First-principles data

Compound & Space group & Case & Functional & Remark & Result \\
\hline
amorphous TiSi2O6 & - & one Ar atom, at one cell's bottleneck, in a ring of 3 Ti, 3 Si and 6 O atoms, centred 2.11 Å from the nearest atom of the undisturbed glass, closest contact Ar to O 2.64 Å & PBE0-D3(BJ) on r2SCAN+rVV10 geometries & not checked against measurements; a learned potential made the glass & energy barrier for permeation from the gas phase to the highest saddle point on the most favourable path through the glass 1.61 eV; activation energy for diffusion, from the most stable site to the top of the easiest path through the glass 1.86 eV \\
Si dangling bond (backed by two Si and one Ge) with added SH near the interface of HfO2/SiO2 on Si0.75Ge0.25(001) strained to Si & - & 0.5 Å into the Si0.75Ge0.25 from interface 1, the upper (001) face of Si0.75Ge0.25 against SiO2 & DFT (r2SCAN) & one site in one model; shallow levels aren't counted; a lower structure may be missing; its depth differs with its charge & q (E$_{VBM}$ ≤ E$_{F}$ ≤ E$_{CBM}$, Si$_{0.75}$Ge$_{0.25}$) 0.00 e \\
adsorbate-free Cu(111) & - & one impact of a neutral 5 eV O atom, incident along the normal, on a line that passes 0.71 Å from Cu at the top and 1.90 Å from Cu at the top, slab at 0 K & RPBE on r2SCAN geometries & not checked against measurements; one trajectory, not a mean & permanent energy change from the O impact (relaxed slab with the O and any ejected species at rest, vs. untouched slab and free projectile) -3.99 eV \\
gaseous AlH3(OMe2) & - & name: (dimethyl ether)trihydridoaluminium & binary-encounter-Bethe (BEB) theory on G0W0 levels//ωB97X-D3(BJ) & not checked against measurements & Maxwellian electron-impact ionization rate coefficient at T$_{e}$ = 2 eV 3.3e-16 m³/s; Maxwellian electron-impact ionization rate coefficient at T$_{e}$ = 3 eV 2.7e-15 m³/s; Maxwellian electron-impact ionization rate coefficient at T$_{e}$ = 5 eV 1.7e-14 m³/s; Maxwellian electron-impact ionization rate coefficient at T$_{e}$ = 10 eV 8.7e-14 m³/s \\
gallium arsenide (GaAs) & - & vacancy–Zn defect pair (V$_\text{As}$–Zn$_\text{Ga}$), net spin 0 μB at charge +2 and 1 μB at charge +1 & DD-r2SCAN & one charge is never the lowest (negative U); such values missed their lab check & emission linewidth at 0 K for electron capture by the +2 charge state 0.11 eV \\
Ru$_{2}$Al$_{3}$ & I4/mmm, No. 139 & vacancy-mediated migration of Bi, on Al's site, paired with a vacancy of Al & DFT (r2SCAN) & not checked against measurements; an upper bound; activation energies built on it missed their lab check & migration barrier within the (001) plane 1.96 eV; upper-bound activation energy for migration in three dimensions 4.21 eV; energy of the highest solute–vacancy exchange transition state above the lowest-energy solute–vacancy pair 1.08 eV \\
the second transition state in the aqueous cleavage of the Si-Si bond of SiH(NH2)2-SiH3 (a cluster model of silicon-rich nitride) by water & - & 3 further explicit waters, in pure water, associative path; at this point: H transfer & ωB97M-V/SMD//B3LYP-D4 & - & Si–Si(leaving group) Wiberg bond index 0.91; IAO partial charge of the central Si 1.14 e; intrinsic atomic orbital (IAO) charge of the departing silicon 0.29 e \\
ZnO (P63mc) with Ge on 2.78% of the Zn sites (1.2×10²¹ cm⁻³) & - & periodic array of neutral dopants, at the undoped r2SCAN lattice, site symmetry 3m, no spin-orbit coupling & TASK on r2SCAN geometries & the same calculation in HSE06 missed its lab check; another form is close in energy, and other methods may prefer it & BM shift (undoped host, RBA, same electron density n) 1.836 eV; optical effective mass of the undoped host in the rigid-band approximation at the same electron concentration 0.543 mₑ; ħω_p (unscreened, undoped host in the RBA, equal electron density) 2.44 eV \\
a 6-atom Mg cluster on bare rutile TiO2(110) & - & unreacted with the surface & r2SCAN+rVV10 & this method missed its lab check; a larger cell may hold a lower, longer shape; rests on an intact structure that is metastable against reacting with the surface; depends on the slab's thickness & E$_{upright}$/heaped − E$_{flat}$ 0.20 eV \\
aqueous cleavage of the B-O bond of [BF3-OSiH3]⁻ (a cluster model of borosilicate glass) by water (helped by H3PO4) & - & 3 further explicit waters, etchant at 1 mol/L, direct path with no adduct & r2SCAN-D4/SMD//B3LYP-D4 & this method missed its lab check; the change with temperature is unreliable & lg(k/s⁻¹) per bond from Eyring theory at 80 °C and c(etchant) = 1 mol/L -5.9; lg(k/s⁻¹) per bond from Eyring theory at 160 °C and c(etchant) = 1 mol/L -3.9 \\
bare zinc-blende ZnS(110) & - & C atom (bonded to H and 2 C) of intact adsorbed acetylacetone (enol), coverage 0.82 per nm² & HSE06 ΔSCF on r2SCAN+rVV10 geometries & not checked against measurements; less sure, as electrons probably drifted into a level that the hole pulls down & BE(C 1s) − BE(C 1s of C bonded to H and 2 C in Hacac gas) 0.50 eV \\
cleavage by HF of the Si–N bond of Si(SiH$_{3}$)$_{3}$–NHSiH$_{3}$, a silicon-rich silicon nitride cluster, in aqueous medium & - & 3 further explicit waters, etchant at 1 mol/L, associative path & ωB97M-V/SMD//B3LYP-D4 & this method missed its lab check; no saddle was found, so a constrained structure stands in for it & Gibbs energy at 25 °C of the second transition state, where the silicon–nitrogen bond breaks, referenced to infinitely separated reactants 3.2 kJ mol⁻¹ \\
reaction of AlF$_{2}$(H$_{2}$O)–NHAl(OH)$_{2}$(H$_{2}$O) (model compound for AlN) with HF and the H$_{3}$O⁺ ion that cleaves the Al–N linkage in water & - & 3 further explicit waters, etchant at 1 mol/L, its parts already together, a path on which the metal first binds the new group & ωB97M-V/SMD//B3LYP-D4 & this method missed its lab check; the metal has fewer neighbors than in many solids, so may react far more easily than its film; the metal may hold too few waters; ωB97M-V's barriers on metals are below measured ones; forms with a further bridge, which can be much lower, were left out & activation free energy at 25 °C (largest rise from the reactants or any earlier minimum) 48.9 kJ mol⁻¹; log10(k$_{Eyring}$/s⁻¹) per bond at 25 °C with 1 mol/L pre-associated etchant 4.2 \\
AlMe2(OiPr) adsorbed on α-cristobalite SiO2(101) with 4.9 F per nm² & - & coverage 0.61 per nm², intact & r2SCAN+rVV10 & not checked against measurements; counts from the monomer, though the vapour can be largely dimers & adsorption energy, negative when adsorption is favourable -1.38 eV \\
Pd$_{2}$Al$_{3}$ & P$\bar{3}$m1, No. 164 & freestanding 0.97-nm-diameter nanowire oriented along the [0001] direction, 24 atoms per repeat, as Al14Pd10 & DFT (r2SCAN) & this method missed its lab check on elements' work functions & work function 4.53 eV \\
monoclinic hafnium oxide & - & Zr–Mg defect pair (Zr$_\text{Hf}$–Mg$_\text{Hf}$), charge -1, spin 1/2, about C1 symmetry, nucleus: Hf with 7 O at 2.03 to 2.21 Å, 2.16 Å from the atom with the most spin & r2SCAN on HSE06 geometries & this charge is never the stable one; the isotropic part lacks core polarization & ¹⁷⁷Hf Fermi contact hyperfine interaction -19.4 MHz; dipolar ¹⁷⁷Hf hyperfine coupling constant T (A∥ = a$_{iso}$ + 2T) -0.79 MHz \\
wurtzite-structure ZnO with 8.33% of its cation sites occupied by Cd & - & (0001) film at -1% biaxial strain, one quasi-random Zn44Cd4O48 cell, single domain & DFT-LDA & not checked against measurements & e$_{33}$ 1.24 C/m2; e$_{31}$ -0.77 C/m2; e$_{15}$ -0.58 C/m2; e$_{31}$,f -1.41 C/m2 \\
bimolecular gas-phase abstraction step GeH$_{3}$ + MoCl$_{4}$ → GeH$_{3}$Cl + MoCl$_{3}$ & - & - & transition-state theory with Eckart tunneling on PW6B95-D3(BJ)//ωB97X-D3(BJ) & not checked against measurements; overstated, as the saddle lies below the reactants & log10 of the high-pressure-limit rate constant (cm³ molecule⁻¹ s⁻¹) at 100 °C -10.4; log10 of the high-pressure-limit rate constant (cm³ molecule⁻¹ s⁻¹) at 200 °C -11.1; log10 of the high-pressure-limit rate constant (cm³ molecule⁻¹ s⁻¹) at 300 °C -11.5; log10 of the high-pressure-limit rate constant (cm³ molecule⁻¹ s⁻¹) at 400 °C -11.8 \\
a-MgAl$_{2}$O$_{4}$ & - & one H2O molecule, at one cell's lowest site, centred 1.96 Å from the nearest atom of the undisturbed glass, closest contact H to O 1.49 Å, at rest & r2SCAN+rVV10 & a learned potential made the glass; for the intact gas, which may also react with the glass & harmonic wavenumber ν̃ of the 7th highest guest mode in a rigid glass matrix 500 1/cm; harmonic wavenumber ν̃ of the 8th highest guest mode in a rigid glass matrix 290 1/cm; harmonic wavenumber ν̃ of the 9th highest guest mode in a rigid glass matrix 180 1/cm \\
reaction Hf(HCl)(NH2)Cp2Cl* → Hf(NH2)Cp2Cl* + HCl* on Hf/N-terminated HfN(100) & - & - & optB88-vdW//rev-vdW-DF2 & the same calculation in rev-vdW-DF2 missed its lab check; an adsorbate's ring lies on the surface, and has nearly left its metal; only an estimate, as no saddle converged; a reactant or product has no intact minimum; further bonds break past the saddle & activation barrier relative to the adsorbed reactant 0.04 eV \\
ClO⁻-mediated Ge–Ge bond oxidation of the Ge model cluster GeH$_{2}$(OH)–GeH$_{3}$ in water & - & 3 further explicit waters, etchant at 1 mol/L, multistep oxidation & LC-ωPBE-D3(BJ)/SMD//B3LYP-D4 & this method missed its lab check; no saddle was found, so a constrained structure stands in for it; in ωB97M-V/SMD it lies below a neighboring minimum, so is no barrier from that side & ΔG$_{TS1}$ relative to the sum of the isolated reactants (Ge–O bond making, T = 25 °C) 32.2 kJ mol⁻¹ \\
unsupported 8-cation-layer (011) slab cleaved from ferroelectric o-Hf$_{0.5}$Zr$_{0.5}$O$_{2}$ (Pca21) & - & polar axis c, Hf and Zr in alternate planes, at -1.5% biaxial strain, with 1 × (OH⁻ added on the positive face and H⁺ added on the negative face) per 36 Å² cell & r2SCAN+rVV10 & not checked against measurements; the bare film is only metastable; sensitive to the arrangement of H & ionisation potential shift relative to the clean slab (measured from the bulk valence band maximum, averaged over the two faces) 0.47 eV \\
adsorbate-free Ag(111) surface & - & ordered monolayer of the phosphonic acid C12H11O3P (R-PO(OH)2 → RPO3H* + ½ H2, R = biphenyl-4-yl), 3.47 molecules per nm², 1 per cell & rev-vdW-DF2 & this kind of calculation missed its lab check; such tilts were far too large & inclination of the molecular tails to the surface normal 34 degrees \\
bare Ir(111) slab & - & reacted Co(CO)3(NO) (split into C2CoNO3 (on Ir) and CO (on Ir)), coverage 0.98 per nm² & r2SCAN on r2SCAN+rVV10 geometries & other products may be lower & WF after adsorption 5.85 eV \\